DFT results

Compound  Functional  Remark  Lowest hopping diffusion barrier [eV]  Barrier for replacement of a surface-layer atom by the adatom (exchange process) [eV]
isolated W adatom on Cu(100) with 25% In in the top layer  r2SCAN+rVV10  not checked against measurements; the adatom is metastable, as it's lower once it enters or rearranges the surface; it may sink or react before it hops; functionals disagree on its spin; the added element's arrangement is assumed  0.467  0.000